Ru3Ga2Al (Cmmm) / r2SCAN / 44 component of the elastic stiffness tensor in Voigt notation: 132 GPa / 55 component of the elastic stiffness tensor in Voigt notation: 131 GPa / 66 component of the elastic stiffness tensor in Voigt notation: 83.2 GPa
BaCdPoO (P63mc) / r2SCAN+SOC / spin splitting of the valence band: 0.00 meV / conduction-electron spin splitting: 67 meV / spin-splitting coefficient α for conduction electrons: 1.7 eV Å
BaCu2O2 (I41/amd) / r2SCAN / effective hole mass parallel to the ab plane: 4.3 m₀ / effective hole mass along the crystallographic c axis: 0.73 m₀
Cs2Pb2O3 (I213) / r2SCAN+rVV10 / E_hull: 0.0 meV per atom / atomization energy per atom: 3.76 eV atom⁻¹ / density ρ: 6.63 g cm⁻³ / ΔE_f with SOC: -1.379 eV atom⁻¹